Si, defect pair of an interstitial H atom and substitutional Te, charge +1, C3v symmetry, local vibrational mode: the highest of 2, mainly a stretch of Si-H | PBEsol at r2SCAN's lattice | harmonic wavenumber (64-site cell, one k-point) 1748 cm-1
amorphous SiO2 with 4.1 OH per nm², loss peak (mostly the O-H stretch of OH bonded to Si; the higher in wavenumber of 2 such) in the infrared difference spectrum (after less before, reacting groups only, field normal to the surface, 20 cm-1 line width) of the step O-H* + Si2Cl6 → O-Si(SiCl3)Cl2* + HCl (SiCl3 = trichlorosilyl), 1.5 nm² cell | r2SCAN+rVV10 (remark: such values missed their lab check in r2SCAN+rVV10; one small patch, and a learned potential made the glass; the product may have lower forms) | harmonic wavenumber 3861 cm-1
β-Si3N4, N self-interstitial, charge 0, C1 but nearly Cs symmetry, local vibrational mode: the highest of 2, mainly a stretch of N-N | PBEsol at r2SCAN's lattice | harmonic wavenumber 1512 cm-1
hydroxylated (-111) face of monoclinic-phase HfO2 with singly coordinated OH at 2.3 nm⁻² and bridging OH at 2.3 nm⁻², band of the bend of OH bonded to two Hf (the highest in wavenumber of 4 such; one mode per cell) at the reacting site after the step O-H* + Hf(OMe)4 → O-Hf(OMe)3* + MeOH, 1.3 nm² cell | rev-vdW-DF2 (remark: such values missed their lab check in r2SCAN+rVV10; the product may have lower forms) | harmonic wavenumber 1021 cm-1
hydroxylated α-Al2O3(0001) (15.3 bridging OH/nm²), band of the Si-N stretch of N bonded to two C and Si (one mode per cell) at the reacting site after the step O-H* + SiMe2(NMe2)2 → O-SiMe2(NMe2)* + HNMe2, 1.4 nm² cell | rev-vdW-DF2 (remark: such values missed their lab check in r2SCAN+rVV10; the product may have lower forms) | harmonic wavenumber 598 cm-1